Within r²SCAN, Hf substituting for Ta (next to 2 Nb, 2 Ta and 4 W) in Ta2NbW5 (space group P2/m) (12.5% Hf) is found to have a lattice parameter along the a axis of 2.791 Å, a unit-cell edge length b of 9.077 Å, a c lattice constant of 5.323 Å, a doped-site bond distance d_avg, averaged over the 8 nearest neighbours of 2.826 Å and a change in average atomic volume of 0.501 %.
The (001) surface of La3PAs2 (space group Immm) (12.9 Å film) was studied in HSEsol (remark: doubtful: the gap is so narrow that the bands may be crossed or inverted), where its theoretical bandgap equals 0.07 eV.
A nanosheet of Li2H6PtO6 (space group P-3, trigonal) (2 layers thick) was studied in HSEsol, where its ionization potential equals 5.58 eV.
Within r2SCAN+rVV10, Hf substituting for Ti in TiTaCr4 (space group F-43m, cubic) (1 of 4 replaced) is found to have a DOS within ~0.4 eV of EF of 0.651 states/eV per atom.